{"formula": "ordered Hg0.5Cd0.5O", "sg": "No. 166", "case": "O self-interstitial", "xc": "r²SCAN with HSE06 band edges", "remark": "further charges may be stable", "number of unpaired electrons in the 0 charge state": 0.00, "number of unpaired electrons in the -1 charge state": 1, "number of unpaired electrons in the -2 charge state": 0.00}
{"formula": "lead bromide iodide", "sg": "No. 62", "case": "I self-interstitial", "xc": "HSE", "remark": "further charges may be stable", "trap level E_t − E_v (3+/2+) [eV]": 0.22, "trap depth E_c − E_t (3+/2+) [eV]": 3.04, "trap level E_t − E_v (2+/+) [eV]": 0.23, "trap depth E_c − E_t (2+/+) [eV]": 3.02, "trap level E_t − E_v (+/-) [eV]": 1.98, "trap depth E_c − E_t (+/-) [eV]": 1.27}
{"formula": "Mg3WN4", "sg": "Pmn21", "case": "Co on Mg's site, site 4b at 0.25 0.33 0.5, in the growth that favours it most", "xc": "r²SCAN with HSE06 band edges", "defect formation energy at the valence band maximum (q = +3) [eV]": 0.27, "defect formation energy at the valence band maximum (q = +2) [eV]": -0.14, "defect formation energy at the valence band maximum (q = +1) [eV]": 0.25, "defect formation energy at the valence band maximum (q = 0) [eV]": 1.68, "defect formation energy at the valence band maximum (q = -1) [eV]": 5.35, "defect formation energy at the valence band maximum (q = -2) [eV]": 10.12}
{"formula": "Ca2Pt7AlP3 (101) surface", "sg": "No. 119", "case": "Pt termination above P, Pt, Pt, Pt, P, Pt and P", "xc": "r²SCAN", "work function Φ [eV]": 5.19}
{"formula": "Ti3TaAl2 (0001) surface", "sg": "No. 164", "case": "half a plane of Ti termination above Al", "xc": "r²SCAN", "work function Φ [eV]": 3.34}
{"formula": "clinopyroxene CaMgGe2O6 (001) surface", "case": "2 O termination above O", "xc": "r²SCAN", "height of occupied surface states above the valence-band maximum (VBM) [eV]": 0.38, "offset of the empty surface band minimum below the bulk CBM [eV]": 0.31, "tensile surface stress τ averaged over in-plane directions [N/m]": 1.2}
{"formula": "dinickel germanide (10-10) surface", "sg": "No. 194", "case": "half a plane of Ni termination above NiGe", "xc": "r²SCAN", "tensile surface stress τ averaged over in-plane directions [N/m]": 3.0}
{"formula": "VWTe4", "sg": "No. 8", "xc": "r²SCAN+rVV10", "magnetization M [μB per atom]": 0.00}
{"formula": "BaCaCrF7 (111) surface", "sg": "No. 13", "case": "F (out of 3 F) termination above 4 F, 2 F (out of 3 F) and CrF, from the bulk band edges", "xc": "r²SCAN+U", "EA [eV]": 3.22}
{"formula": "RhSbS3", "sg": "P21/m", "xc": "r²SCAN+rVV10", "E_exfol [meV Å⁻²]": 19.1, "exfoliation energy [meV atom⁻¹]": 44, "interlayer binding energy for an energetically more favourable stacking [meV Å⁻²]": 20.0}
{"formula": "C", "sg": "Fd-3m", "case": "Ir on C's site", "xc": "r²SCAN with HSE06 band edges", "number of unpaired electrons in the +1 charge state": 0.00, "number of unpaired electrons in the 0 charge state": 1, "number of unpaired electrons in the -1 charge state": 0.00}
{"formula": "hafnium triselenide", "sg": "No. 11", "case": "substitutional Sb impurity at the Se site, crystallographic site 2e, x/a = 0.61, y/b = 0.25, z/c = 0.83", "xc": "DD-RSH-CAM", "trap level E_t − E_v (0/-) [eV]": 0.72, "trap depth E_c − E_t (0/-) [eV]": 0.30}